Computed values

Compound	Symmetry	Theory	Result
KAuS	#139	r2SCAN+rVV10	mass density 4.84 g/cc; energy above the convex hull of competing phases 44 meV per atom; cohesive energy per atom 3.40 eV/atom
FeNbO₄	#113	r2SCAN+U	maximum local magnetic moment 3.99 μ_B; net magnetization 0.00 T; ferromagnetic stabilization energy relative to the lowest competing magnetic order -90 meV per magnetic atom